{"formula": "ordered HgTe0.5Se0.5", "sg": "P-4m2", "xc": "GGA-PBEsol", "E_mix (ref. HgTe and HgSe, both F-43m) [meV atom⁻¹]": 10.75}